Calculated properties

We ran harmonic transition-state theory on r²SCAN+rVV10//rev-vdW-DF2 on the elementary step SiH3CH3* ⟶ CH3* + SiH3* on NbSi2(10-12) (Si termination) precovered with 3.9 N(CH3)2/nm² (1.53 nm² cell) (remark: the same calculation in rev-vdW-DF2 missed its lab check on clean surfaces' barriers; the surface itself rearranges; the layer rearranges into a higher form than its reference, and a lower one may exist) and found that its 300 °C reverse rate constant per site at unit coverages, log10(k/s⁻¹) is -6.2 and its common logarithm of the reaction probability per surface collision from the gas phase at 300 °C, layer blocking not included is -19.2.

When an Al atom (in C2H6Al; bonded to 2 C, and to Ge of the surface) of the adsorbed product of the step Ge-H* + AlMe3 → Ge-AlMe2* + CH4 on Ge(100)-(2×1), with one H on each dimer atom (coverage 0.78 per nm²) is calculated with r²SCAN ΔSCF on r²SCAN+rVV10 geometries (remark: its lab check passed, but had no case like this; its calibration, in a metal, may not carry over; the product may have lower forms), the EB(Al 2p3/2) (adsorbate-free surface E_vac = 0, calibrated to one experimental line) is 78.02 eV.

When an O atom (bonded to 3 In and 1 Ga; 3.58 Å from the defect) at an O vacancy holding one H (charge -1; as H on metal; the missing O was bonded to 3 In and 1 Ga; nearest metals In at 1.9 Å, In at 2.0 Å, Ga at 2.1 Å, In at 2.7 Å and Ga at 3.7 Å) in amorphous indium-gallium oxide (3:1 In:Ga) is calculated with r2SCAN meta-GGA (remark: not checked against measurements; a learned potential made the glass; it may ionize in a larger cell; metals trap two of the electrons, and in HSE06 such forms are almost never as stable as charge +1; without the cell's charged background, about 0.2 eV higher per unit of positive charge; with the core hole its sign may differ), the initial-state chemical shift of the O 1s binding energy from its mean in the defect-free film is 0.93 eV and the initial-state contribution to the O 1s binding energy shift, referenced to the same atom with no defect present is -0.03 eV.

When an In atom (bonded to 5 O; 2.74 Å from the defect) at interstitial H (charge +1; as a hydroxyl; nearest metals Ga at 2.6 Å, Zn at 2.6 Å, In at 2.7 Å, In at 2.7 Å and In at 2.7 Å) in In-Ga-Zn oxide (amorphous, 2:3:1 metal atomic ratio) is calculated with LAK on r²SCAN geometries (remark: such values missed their lab check, which had only other elements; a learned potential made the glass; the structure isn't a minimum in HSE06; includes a lasting rearrangement of the glass), the C_Q (e²qQ/h) of ¹¹⁵In is 232 MHz.

When diffusion of interstitial Mo in wurtzite GaN in P63mc, no. 186 (path: the lowest for long-range travel within one plane, charge +3) is calculated with DD-r²SCAN (remark: a change of spin could lower the barrier; the supercell may bias an open shell's anisotropy; a doubtful electronic state; not checked against measurements), the lowest principal component of the activation elastic dipole tensor, transition state minus the orientation average of the ground state (positive if the crystal expands) is 1.8 eV, the middle principal value of the elastic dipole difference between the transition state and the orientational average of the ground state, positive for expansion is 3.4 eV and the highest principal value of the activation elastic dipole tensor (saddle point minus orientation-averaged ground state, positive for expansion) is 9.3 eV.

When HfO2, polar orthorhombic Pca21 structure, O sublattice 3.12% vacant with no charge compensation (clamped to the polar phase's (111) plane at +2% biaxial strain, in its own lowest orientation, Hf32O62 cell) is calculated with DFT-LDA (remark: not checked against measurements), the energy above the polar Pca2_1 film is 0.0 meV per formula unit.

When an O atom (bonded to 3 Ga; 3.99 Å from the defect) at an O vacancy (charge 0; the missing O was bonded to 3 Ga; nearest metals Ga at 1.4 Å, Ga at 1.7 Å, Ga at 2.3 Å, Ga at 3.0 Å and Ga at 3.6 Å) in non-crystalline Ga2O3 is calculated with HSE06 on r²SCAN geometries (remark: such values missed their lab check; a learned potential made the glass), the electric quadrupole coupling constant C_Q of the O-17 nucleus is 4.02 MHz.

When a Ga atom (bonded to 4 O; 3.24 Å from the defect) at an O vacancy (charge 0; the missing O was bonded to 1 In, 1 Ga and 1 Zn; nearest metals Zn at 1.6 Å, Ga at 1.6 Å, In at 2.2 Å, Ga at 3.2 Å and Ga at 3.7 Å) in amorphous In-Ga-Zn oxide (In:Ga:Zn = 3:2:1) is calculated with r2SCAN meta-GGA (remark: such values missed their lab check; a learned potential made the glass; the sign means little, as η is near 1), the C_Q(⁷¹Ga) is 20.0 MHz and the asymmetry ηQ of the quadrupole coupling tensor is 0.91.

We ran harmonic transition-state theory on optB88-vdW//rev-vdW-DF2 on the reaction Ir(C2H4)2(Cp)* → Ir(cyclo[CCHCHCHCH])(C2H4)2* + H* on Ir(111) precovered with 5.6 CO per nm² (1.61 nm² cell) (remark: the same calculation in rev-vdW-DF2 missed its lab check on clean surfaces' barriers; any barrier to entering the layer is left out; may be too fast, as any rise to the separated fragments isn't counted) and found that its common logarithm of the reaction probability per surface collision from the gas phase at 300 °C, layer blocking not included is 0.0.

We ran HSE06 hybrid DFT on V_Si near the SiO2/4H-SiC(1-100) interface (5.6 Å into the 4H-SiC from interface 2, at a site bonded to 4 C) (remark: one site in one model; shallow levels aren't counted; the defect moves or rebonds away from this site) and found that its favoured charge state with the Fermi energy at the 4H-SiC VBM is 2 e and its stable charge state at the CBM of 4H-SiC is -3 e.

We ran r²SCAN on r²SCAN+rVV10 geometries on a W atom (in F5W; bonded to 5 F, and to N of the surface) of the adsorbed product of the step N-H* + WF6 → N-WF5* + HF on (111) face of TiN with NH filling all positions of the missing next nitrogen layer (coverage 1.08 per nm²) (remark: an idealized termination; the product may have lower forms) and found that its atoms-in-molecules (AIM) charge on W in the ground state is 3.16 e, its atoms-in-molecules (AIM) charge on W with the core vacancy present and its charge counted is 2.78 e and its number of electrons gained by the adsorbate on core-hole formation from Bader analysis, which overestimates the charge transfer is 1.25.

We ran binary-encounter-Bethe (BEB) theory on G0W0 levels//ωB97X-D3(BJ) on gaseous Te(OEt)2 (name: diethoxotellurium) (remark: this method missed its lab check) and found that its total electron-impact ionization cross section at the peak is 20.5 Å².

We ran rev-vdW-DF2//r²SCAN+rVV10 on the reaction H* → H(g) (desorption of a radical) at a surface N atom on hydrogen-covered AlN(000-1) (H on three top atoms in four, 1.00 nm² cell) (remark: not checked against measurements) and found that its desorption energy is 4.78 eV.

When a Cd substitutional on Ga next to a Te substitutional on P in zinc-blende GaP (charge 0, atom: Ga with 3 P at 2.33 to 2.34 Å and 1 Te at 2.60 Å, 2.6 Å from the defect) is calculated with r2SCAN meta-GGA, the QTAIM atomic charge of Ga in the ground state is 0.76 e and the change in Ga Bader charge relative to the perfect crystal is -0.04 e.

When the bismuth impurity at the asymmetric Σ9 CSL boundary on (111)/(-1-15), tilted about [1-10], in fcc Cu (one solute atom per 1.00 nm²) is calculated with RPBE (remark: only its sign in r2SCAN was checked against measurements), the solute-induced change in the work of separation per solute atom in the Rice-Wang model, lowest-energy site on either fracture surface (negative = embrittling) is -1.61 eV.

We ran DD-PBE0 on HSE06 geometries on a La substitutional on Hf next to a Mg substitutional on Hf in ordered Hf0.5Zr0.5O2 in Pc, no. 7 (polar orthorhombic phase, Hf and Zr in alternate (001) planes, charge 0, spin 1/2, about C1 symmetry, nucleus: La with 8 O at 2.20 to 2.98 Å, part of the defect, 4.46 Å from the atom with the most spin) (remark: a lower, rearranged state exists) and found that its ∫(ρ↑ − ρ↓) dV over the atom's Voronoi cell is 0.000 electrons.

We ran r2SCAN meta-GGA on BAs (F-43m) with Ge on 1.56% of the As sites (5.7×10²⁰ cm⁻³) (periodic array of neutral dopants, at the undoped r2SCAN lattice, no spin-orbit coupling) (remark: not checked against measurements) and found that its number of free holes per dopant atom is 1.

When a Mg substitutional on Si next to a S substitutional on C in 4H-SiC (4H polytype, charge +1, spin 1/2, on the quasi-cubic site of C and the quasi-cubic site of Si, about C1 symmetry, nucleus: C with 4 Si at 1.88 to 1.90 Å, 2.84 Å from the atom with the most spin) is calculated with DD-PBE0 on HSE06 geometries, the ¹³C Fermi contact term a is 9.70 MHz, the axial component b of the carbon-13 hyperfine tensor (A∥ = a + 2b) is 10.3 MHz and the ∫(ρ↑ − ρ↓) dV over the atom's Voronoi cell is 0.089 electrons.

We ran r2SCAN meta-GGA on the F-doped (10-13)[1-210] symmetric tilt GB in hcp Ru (substituting on the most open Ru site, one solute atom per 0.67 nm²) (remark: this method missed its lab check) and found that its solute binding energy relative to a substitutional site in bulk Ru, negative if bound is -0.82 eV.

When an In atom (bonded to 5 O and 1 H; to 6 O without the defect; 2.10 Å from the defect) at an O vacancy holding two H (charge 0; as two H on metals; the missing O was bonded to 3 In and 1 Zn; nearest metals Zn at 2.3 Å, In at 2.3 Å, In at 2.4 Å, In at 2.5 Å and In at 3.0 Å) in In-Ga-Zn oxide (amorphous, 1:3:6 metal atomic ratio) is calculated with r2SCAN meta-GGA (remark: such values missed their lab check, which had only other elements; a learned potential made the glass), the C_Q (e²qQ/h) of ¹¹⁵In is -137 MHz and the asymmetry ηQ of the quadrupole coupling tensor is 0.58.

We ran DD-RSH-CAM on an Al substitutional on Sn in inverse spinel Zn2SnO4 in P4122, no. 91 (remark: the host's gap may be too wide; this method missed its lab check) and found that its transition level ε(-/+) measured from the VBM is 2.15 eV and its transition level ε(-/+) measured down from the CBM is 2.63 eV.

We ran RPBE on r²SCAN geometries on the recoil ejection of S from the surface of initially clean Mo(100) with 1.3 S atoms added per nm² (kick along the outward normal to the S atom, which has 5 S-Mo bonds to the surface and is outermost, 0.79 nm² cell at 0 K) (remark: the same calculation in r2SCAN missed its lab check on differences between elements' cohesive energies) and found that its vertical dissociation energy for removing a neutral sulfur atom at fixed geometry is 6.30 eV.

When Sn on Si's site in Ni3Si in Pm-3m (rich limits set by the pure elements or spontaneous vacancies, ignoring other compounds) is calculated with RPBE on r²SCAN geometries (remark: not checked against measurements), the dissolution energy of Sn from bulk Sn (Ni-rich) is -0.24 eV and the dissolution energy of Sn from bulk Sn (Si-rich) is 1.46 eV.

We ran r²SCAN ΔSCF on r²SCAN+rVV10 geometries on a C atom (bonded to H, 2 C and Ru, and to Hf of the surface; one of 2 alike) of intact adsorbed Ru(EtCp)2 on bare monoclinic HfO2(001) (coverage 0.95 per nm²) (remark: its lab check passed, but had no case like this; the surface is metastable, as it has a lower form; partly dissociated, with a bond stretched by over 18%; a bond of the surface opens) and found that its EB(C 1s) (adsorbate-free surface E_vac = 0, calibrated to one experimental line) is 289.97 eV.

When F2 adsorbed on fluorinated anatase TiO2(101), with 5.2 terminal F and 5.2 bridging F per nm² (coverage 0.86 per nm², reacted: split into 2 × F (on Ti), 1 F-F bond opened) is calculated with ωB97M-V//r²SCAN+rVV10 (remark: not checked against measurements; other products may be lower), the reactive chemisorption energy, gas-phase reference (negative = exothermic) is 0.33 eV.

We ran r2SCAN meta-GGA on a vacancy of Al next to interstitial H in zinc-blende AlAs in F-43m (charge -2, C3v symmetry, local vibrational mode: the highest of 2, mainly a stretch of As-H) and found that its ν_anh(0→1) of the uncoupled mode is 2055 cm-1, its anharmonic wavenumber of the first overtone is 3989 cm-1, its anharmonically corrected fundamental band position after H-to-D exchange is 1487 cm-1, its anharmonic isotopic frequency ratio ν_H/νD is 1.382 and its relative frequency shift due to anharmonicity Δν_anh/ν_harm is -5.3 %.

We ran PBEsol ΔSCF on HSE06 geometries on a Si atom (bonded to 1 H at 1.49 Å, 2 O at 1.63 Å and 1 Ge at 2.46 Å; bonded to the added H; 0.5 Å into the amorphous SiO2 from the Si0.75Ge0.25/SiO2 interface at the channel's upper face) at interstitial H (charge 0; spin moment 1 μB; 1.4 Å into the amorphous SiO2 from the Si0.75Ge0.25/SiO2 interface at the channel's upper face) in a stack of HfO2/SiO2 on Si0.75Ge0.25(001) strained to Si (remark: atoms' shifts narrowly missed their lab check; one small model of the interface; the alloy is an ordered stand-in; the frozen core made Si's shifts 12% too large in test molecules; includes this model's interface dipole) and found that its initial-state contribution to the Si 2p core-level shift relative to the mean line position inside defect-free Si0.75Ge0.25 is 1.03 eV and its Si 2p core-level shift due to final-state screening, measured from the interior average of the Si0.75Ge0.25 with the defect absent is 0.79 eV.

We ran r²SCAN ΔSCF on HSE06 geometries on an added F atom (bonded to 2 Hf at 2.13 to 2.17 Å with an angle of 101°; 1.2 Å into the amorphous HfO2 from the interface) at an O vacancy with added F (charge +1; 1.2 Å into the amorphous HfO2 from the interface) in a stack of amorphous HfO2/amorphous SiO2 heterostructure (remark: atoms' shifts narrowly missed their lab check; one small model of the interface; includes a wider rearrangement of the stack) and found that its XPS binding energy of F 1s from the valence-band edge of amorphous HfO2, with single-line calibration to experiment is 683.87 eV.

When gaseous Fe3(CO)9Te2 (from the crystal with space group P-1, 2 formula units per primitive cell) is calculated with r²SCAN on an unrelaxed geometry taken from a crystal, the energy of the S = 1 state relative to the S = 0 state is 153 kJ/mol, the energy of the S = 2 state relative to the S = 0 state is 320 kJ/mol, the energy of the S = 3 state relative to the S = 0 state is 486 kJ/mol, the energy of the S = 4 state relative to the S = 0 state is 726 kJ/mol, the energy of the S = 5 state relative to the S = 0 state is 953 kJ/mol and the energy of the S = 6 state relative to the S = 0 state is 1272 kJ/mol.

We ran r2SCAN meta-GGA on a free-standing 0.78 nm diameter [100] nanowire of CoSi in P213 (20 atoms per repeat, as Co10Si10) (remark: magnetic here, unlike the bulk, perhaps spuriously; functionals differ widely on its moments; another spin state competes; another spin state is nearly tied, and may conduct very differently) and found that its min. on-site moment μ_min (negative if antiparallel to μ_max) is -0.84 μB and its net total of the atom-resolved magnetic moments (20-atom cell) is 1.90 μB.

When one gallium atom adsorbed on the bare (001) face of β-phase Mo2N is calculated with r²SCAN+rVV10 (remark: this method missed its lab check on metal adatoms; the slab's magnetism may be an artefact), the Eb of the adatom relative to the free atom (negative = bound) is -3.758 eV.

We ran DLPNO-CCSD(T)/CBS//B3LYP-D4 plus ωB97M-V/SMD solvation on the reaction of aqueous HF2⁻ with Si(SiH3)3-Cl (a cluster model of Si after halogen etching) that breaks the Si-Cl bond (3 further explicit waters, etchant at 1 mol/L, associative path) (remark: this method missed its lab check) and found that its G_rel of the reactant complex (RC) at 25 °C, with the infinitely separated reactants set to zero is 24.8 kJ/mol, its G(TS1) − G(separated reactants) for Si–F formation at 25 °C is 25.0 kJ/mol, its free energy of the adduct intermediate relative to the isolated reactants at 25 °C is -3.5 kJ/mol and its Gibbs free energy of the product complex relative to the separated reactants at 25 °C is -20.6 kJ/mol.